ωB97M-V//PBE0-D3(BJ) run on gas-phase reaction [AlI3]2 → 2 AlI3 finished: 298 K dissociation enthalpy = 105.1 kJ/mol, reaction Gibbs free energy at 298 K and 1 bar = 52 kJ/mol, reaction Gibbs free energy at 500 K and 1 bar = 11 kJ/mol, reaction Gibbs free energy at 700 K and 1 bar = -30 kJ/mol
ωB97M(2)//PBE0-D3(BJ) run on gas-phase reaction Al2(C2H5)6 → 2 Al(C2H5)3 (remark: not checked against measurements) finished: Δ_dissH(298 K) = 87.9 kJ/mol
ωB97M-V//PBE0-D3(BJ) run on gas-phase reaction [MgBr2]2 → 2 MgBr2 (remark: not checked against measurements) finished: 298 K dissociation enthalpy = 155.4 kJ/mol, reaction Gibbs free energy at 298 K and 1 bar = 113 kJ/mol, reaction Gibbs free energy at 500 K and 1 bar = 83 kJ/mol, reaction Gibbs free energy at 700 K and 1 bar = 52 kJ/mol
ωB97M(2)//PBE0-D3(BJ) run on the gas-phase reaction [InH2(OiPr)]2 → 2 InH2(OiPr) (remark: not checked against measurements) finished: 298 K dissociation enthalpy = 216.7 kJ/mol
ωB97M-V//PBE0-D3(BJ) run on gas-phase reaction [Sc(OMe)3]2 → 2 Sc(OMe)3 (remark: not checked against measurements; unsure, as CCSD(T) disagrees) finished: 298 K dissociation enthalpy = 255.2 kJ/mol, reaction Gibbs free energy at 298 K and 1 bar = 191 kJ/mol, reaction Gibbs free energy at 500 K and 1 bar = 145 kJ/mol, reaction Gibbs free energy at 700 K and 1 bar = 101 kJ/mol
r2SCAN-D4//PBE0-D3(BJ) run on the gas-phase reaction [Al(nPr)3]2 → 2 Al(nPr)3 finished: 298 K dissociation enthalpy = 90.2 kJ/mol
ωB97M(2)//PBE0-D3(BJ) run on gas-phase reaction [Zr(OH)4]2 → 2 Zr(OH)4 (remark: not checked against measurements) finished: 298 K dissociation enthalpy = 141.5 kJ/mol
ωB97M-V//PBE0-D3(BJ) run on gas-phase reaction Mo3F15 → 3 MoF5 (remark: not checked against measurements; spin-contaminated; a ground state's spin is unsure) finished: Δ_dissH(298 K) = 243.9 kJ/mol
r2SCAN-D4//PBE0-D3(BJ) run on the gas-phase reaction [Lu(OH)3]2 → 2 Lu(OH)3 (remark: not checked against measurements) finished: 298 K dissociation enthalpy = 296.2 kJ/mol
ωB97M-V//PBE0-D3(BJ) run on gas-phase reaction [FeI2]2 → 2 FeI2 (remark: spin-contaminated; a ground state's spin is unsure) finished: 298 K dissociation enthalpy = 157.6 kJ/mol, reaction Gibbs free energy at 298 K and 1 bar = 106 kJ/mol, reaction Gibbs free energy at 500 K and 1 bar = 69 kJ/mol, reaction Gibbs free energy at 700 K and 1 bar = 31 kJ/mol
CCSD(T)//PBE0-D3(BJ) run on gas-phase reaction [Mg(SMe)2]2 → 2 Mg(SMe)2 (remark: not checked against measurements) finished: 298 K dissociation enthalpy = 215.4 kJ/mol
CCSD(T)//PBE0-D3(BJ) run on gas-phase reaction [BH2(OtBu)]2 → 2 BH2(OtBu) (remark: not checked against measurements) finished: 298 K dissociation enthalpy = 49.3 kJ/mol
CCSD(T)//PBE0-D3(BJ) run on gas-phase reaction [Lu(OMe)3]2 → 2 Lu(OMe)3 (remark: not checked against measurements) finished: 298 K dissociation enthalpy = 289.7 kJ/mol
r2SCAN-D4//PBE0-D3(BJ) run on gas-phase reaction [Ag(NEt2)]2 → 2 Ag(NEt2) (remark: not checked against measurements) finished: 298 K dissociation enthalpy = 192.7 kJ/mol
r2SCAN-D4//PBE0-D3(BJ) run on gas-phase reaction Nb3F15 → 3 NbF5 (remark: not checked against measurements) finished: Δ_dissH(298 K) = 174.3 kJ/mol
r2SCAN-D4//PBE0-D3(BJ) run on the gas-phase reaction [GaMe2Cl]2 → 2 GaMe2Cl finished: 298 K dissociation enthalpy = 110.8 kJ/mol
PBE0-D3(BJ) run on gas-phase reaction [PbF2]2 → 2 PbF2 (remark: not checked against measurements) finished: 298 K dissociation enthalpy = 166.4 kJ/mol, reaction entropy at 298 K and 1 bar = 167 J/(mol K)
CCSD(T)//PBE0-D3(BJ) run on the gas-phase reaction [Sr(OMe)2]2 → 2 Sr(OMe)2 (remark: not checked against measurements) finished: 298 K dissociation enthalpy = 249.7 kJ/mol
r2SCAN-D4//PBE0-D3(BJ) run on gas-phase reaction [Mg(iPr)2]2 → 2 Mg(iPr)2 (remark: not checked against measurements) finished: 298 K dissociation enthalpy = 125.3 kJ/mol
ωB97M-V//PBE0-D3(BJ) run on the gas-phase reaction [Ga(NHtBu)3]2 → 2 Ga(NHtBu)3 (remark: not checked against measurements) finished: 298 K dissociation enthalpy = 171.7 kJ/mol, reaction Gibbs free energy at 298 K and 1 bar = 98 kJ/mol, reaction Gibbs free energy at 500 K and 1 bar = 46 kJ/mol, reaction Gibbs free energy at 700 K and 1 bar = -5 kJ/mol
ωB97M-V//PBE0-D3(BJ) run on gas-phase reaction [In(SH)3]2 → 2 In(SH)3 (remark: not checked against measurements) finished: 298 K dissociation enthalpy = 114.6 kJ/mol, reaction Gibbs free energy at 298 K and 1 bar = 65 kJ/mol, reaction Gibbs free energy at 500 K and 1 bar = 28 kJ/mol, reaction Gibbs free energy at 700 K and 1 bar = -9 kJ/mol
PBE0-D3(BJ) run on gas-phase reaction [Ti(OEt)4]2 → 2 Ti(OEt)4 (remark: not checked against measurements) finished: 298 K dissociation enthalpy = 104.6 kJ/mol, reaction entropy at 298 K and 1 bar = 269 J/(mol K)
PBE0-D3(BJ) run on gas-phase reaction Cu4I4 → 4 CuI (remark: not checked against measurements) finished: Δ_dissH(298 K) = 700.3 kJ/mol, reaction entropy at 298 K and 1 bar = 464 J/(mol K)
r2SCAN-D4//PBE0-D3(BJ) run on gas-phase reaction [GaCl2(NEt2)]2 → 2 GaCl2(NEt2) (remark: not checked against measurements) finished: 298 K dissociation enthalpy = 236.8 kJ/mol